{"formula": "monoclinic InPS4", "sg": "C2/m", "xc": "r2SCAN+rVV10", "11 component of the elastic stiffness tensor in Voigt notation [GPa]": 84.9, "12 component of the elastic stiffness tensor in Voigt notation [GPa]": 30.4, "13 component of the elastic stiffness tensor in Voigt notation [GPa]": 13.2, "22 component of the elastic stiffness tensor in Voigt notation [GPa]": 56.2, "23 component of the elastic stiffness tensor in Voigt notation [GPa]": 13.0, "33 component of the elastic stiffness tensor in Voigt notation [GPa]": 26.5}
{"formula": "rhombohedral CaPd2Al", "sg": "R-3m", "xc": "r2SCAN meta-GGA", "worst-axis ρ_0λ [×10⁻¹⁶ Ω m²]": 17.5}